First-principles data

Within rev-vdW-DF2, cleavage of bromine from surface-bound SiBr3, with SiBr2 and Br both staying adsorbed, on Mo5Si3(110) terminated by silicon (remark: further bonds break past the saddle) is found to have a stretched Br-Si bond length in the TS geometry (bond breaking) of 3.06 Å, a magnitude of the imaginary vibrational wavenumber at the saddle point, slab kept rigid of 53 cm-1, a net Bader charge of the adsorbate at the transition state of -0.81 e and a zero-point energy contribution to the forward activation barrier of -0.01 eV.